First-principles data

lithium oxide [#141] / N12 (remark: doubtful: it includes the strain energy of another functional's geometry) / formation energy: -1.42 eV/atom; vs experimental value: Li2O (Fm-3m): formation enthalpy = -596 kJ/mol (298 K)